Q: What does r2SCAN give for an O atom (bonded to 1 In, 2 Ga and 1 Zn at 1.81 to 2.35 Å) in a-InGaZnO4 obtained at a quenching rate of 270 K ps⁻¹ (sample 7, generated by quenching, no defect introduced) (remark: such values missed their lab check; a learned potential made the glass)?
A: The nuclear quadrupole coupling constant C_Q of ¹⁷O is 2.28 MHz and the EFG tensor asymmetry is 0.84.